First-principles data

Calculations on an intermediate in the gas-phase exchange of ligands between GaH(C$_{2}$H$_{5}$)$_{2}$ and BH$_{3}$ to give GaH$_{2}$(C$_{2}$H$_{5}$) and BH$_{2}$CH$_{2}$CH$_{3}$ (S = 0, new bonds formed and old bonds not yet broken) with ωB97X-D3(BJ) yield a Ga-C bond length (bond that breaks during the reaction) of 2.29 Å, a Mayer bond order of the Ga–C bond broken in the reaction of 0.32, a B-H bond length (bond that breaks during the reaction) of 1.31 Å, a Mayer bond order of the B–H bond broken in the reaction of 0.48, a gallium–hydrogen distance for the bond that the reaction forms of 1.74 Å and a Ga-H MBO (bond formed on reaction) of 0.46.
With ωB97X-D3(BJ), we obtain for the transition state for the gas-phase protolysis reaction Ga(CH$_{3}$)$_{2}$(NH$_{2}$) + NH$_{3}$ → Ga(CH$_{3}$)(NH$_{2}$)$_{2}$ + CH$_{4}$ (on the singlet surface) a distance between the Ga and C atoms of the bond being broken of 2.27 Å, a Ga-C Mayer bond order (breaking bond) of 0.52, a distance between the H and N atoms of the bond being broken of 1.32 Å, a H-N Mayer bond order (breaking bond) of 0.40, a length of the forming Ga–N bond of 1.99 Å and a Mayer bond index for the forming Ga-N bond of 0.65.
Calculations on the gas-phase complex formed between Ga(CH3)3 and (CH3)2NNH2 before protolysis releases CH4 and leaves Ga(CH3N(CH3)NH)(CH3)2 (S = 0) with ωB97X-D3(BJ) yield a Ga-C bond length (bond that breaks during the reaction) of 2.00 Å, a Mayer bond order of the Ga–C bond broken in the reaction of 1.00, a H-N bond length (bond that breaks during the reaction) of 1.01 Å, a Mayer bond order of the H–N bond broken in the reaction of 0.98, a gallium–nitrogen distance for the bond that the reaction forms of 2.19 Å and a Ga-N MBO (bond formed on reaction) of 0.33.